Simulation summary

| Compound | Space group | Theory | Mixing energy relative to AlB2As3 and AlB2P3 in the P3m1 structure [meV/atom] |
|---|---|---|---|
| Al2B4As5P | Cm | r2SCAN+rVV10 | 12.78 |
| Al2B4AsP5 | Cm | HSE | -0.678 |